Computed values

[r²SCAN ΔSCF on r²SCAN+rVV10 geometries] fluorinated (-111) facet of m-HfO2 (θ_F = 18.3 nm⁻²), surface Hf atom (bonded to 4 F and 4 O; 2.2 Å below the adsorbate-free surface's top heavy atom; one of 2 alike) beside intact adsorbed acetone, coverage 0.76 per nm² (remark: its lab check passed, but had no case like this; the surface is metastable, as it has a lower form; a bond of the surface opens; less sure for a transition metal in a compound): core-level Hf 4f7/2 binding-energy shift (relative to the substrate's own line) = 0.92 eV, initial-state part of the Hf 4f7/2 shift (relative to the substrate's own line) = 0.60 eV, final-state (screening) part of the Hf 4f7/2 shift (relative to the substrate's own line) = 0.32 eV